Simulation summary

Within PBEsol + non-self-consistent spin-orbit coupling on rescaled r2SCAN geometries, a substrate-free layer, 1.28 nm thick, parallel to the (0001) plane of tungsten monocarbide (P$\bar{6}$m2) (9 atomic planes, W termination on each side, ordered Cl adsorption on the top surface at 6.8 atoms nm⁻², [1$\bar{1}$00] transport at 300 K) (remark: not checked against measurements; the adsorbed atoms are so close that they probably repel and overlap) is found to have a G$_{ball}$/W of 6.43 G₀/nm, a conductance per unit cross-section in the ballistic limit of 0.391 ×10¹⁵ S/m², a conductance per unit cross section relative to bulk in the ballistic limit of 1.31, a σ/σ$_{bulk}$ in the constant relaxation time approximation with τ = τ$_{bulk}$ of 1.06 and a ballistic conductance ratio G/G$_{clean}$ (same crystallographic direction) of 0.912.